First-principles data

r2SCAN meta-GGA gives AgO24P6Ti4 (P-1) a mean Ag Bader volume of 17.9 Å3, a mean Ti Bader volume of 6.8 Å3, a mean P Bader volume of 2.8 Å3 and a mean O Bader volume of 15.5 Å3.
r2SCAN meta-GGA predicts that LaNi2Pt (R-3m) has a mean La Bader volume of 21.9 Å3, a mean Ni Bader volume of 14.1 Å3 and a mean Pt Bader volume of 24.1 Å3.
r2SCAN meta-GGA predicts that N2SrZr (R-3m) has a mean Sr Bader volume of 16.1 Å3, a mean Zr Bader volume of 11.3 Å3 and a mean N Bader volume of 15.5 Å3.
r2SCAN meta-GGA gives CoYZn4 (F-43m) a mean Y Bader volume of 14.7 Å3, a mean Co Bader volume of 17.1 Å3 and a mean Zn Bader volume of 15.3 Å3.